Simulation summary

hexagonal LaNiSnH$_{2}$ (P6$_{3}$/mmc), under uniaxial strain of +1.5% in the [0001] direction; PBE; electronic density of states near the Fermi level (within about 0.2 eV): 0.392 states/eV per atom; energy relative to the unstrained structure: 0.975 meV per atom; σ (uniaxial, tension positive): 1.266 GPa
tetragonal ZrTa (P4/mmm); PBE; electronic density of states near the Fermi level (within about 0.2 eV): 1.565 states/eV per atom; mean Fermi speed: 4.107 10⁵ m/s
rhombohedral Gd$_{2}$SeP (R$\bar{3}$m), +1.5% equibiaxial strain in (0001); r2SCAN (remark: doubtful); electronic density of states near the Fermi level (within about 0.2 eV): 0.372 states/eV per atom
monoclinic TiTaMo$_{4}$ (P2/m), -0.75% equibiaxial strain in (001); PBE; electronic density of states near the Fermi level (within about 0.2 eV): 0.812 states/eV per atom; energy relative to the unstrained structure: 1.825 meV per atom; mean in-plane stress (negative in compression): -2.348 GPa
Pt3Cd3Pb2 (Pmm2); PBEsol (remark: doubtful); electronic density of states near the Fermi level (within about 0.2 eV): 0.363 states/eV per atom
mitrofanovite Pt3Te4 (R-3m), +0.8% biaxial strain in the (0001) plane; PBE+D3(BJ); electronic density of states near the Fermi level (within about 0.2 eV): 0.334 states/eV per atom; energy relative to the unstrained structure: 1.626 meV per atom; mean in-plane stress (negative in compression): 1.384 GPa
hexagonal ThV$_{2}$H$_{2}$ (P6/mmm); optB86b-vdW; electronic density of states near the Fermi level (within about 0.2 eV): 0.989 states/eV per atom
tetragonal MnCoPd$_{6}$ (P4/mmm); LDA; electronic density of states near the Fermi level (within about 0.2 eV): 1.314 states/eV per atom; spin polarization around the Fermi energy: -46.78 %; largest atomic spin magnetic moment: 3.807 μB
rhombohedral Sn$_{2}$Si$_{3}$ (R$\bar{3}$m); PBEsol; electronic density of states near the Fermi level (within about 0.2 eV): 0.130 states/eV per atom
cubic Ni$_{2}$AgAl (Fm$\bar{3}$m); PBEsol+SOC; electronic density of states near the Fermi level (within about 0.2 eV): 0.581 states/eV per atom; mean Fermi speed: 5.117 10⁵ m/s
Ti$_{2}$Sn$_{2}$S$_{7}$Se, freestanding sheet; LDA; electronic density of states near the Fermi level (within about 0.2 eV): 0.165 states/eV per atom
tetragonal WRhCo$_{2}$ (P4/mmm); PBE; electronic density of states near the Fermi level (within about 0.2 eV): 0.623 states/eV per atom; mean Fermi speed: 2.926 10⁵ m/s; spin polarization around the Fermi energy: -16.78 %; largest atomic spin magnetic moment: 0.416 μB; direction-averaged Drude plasma frequency: 3.978 eV; unscreened plasma energy in the basal plane: 3.880 eV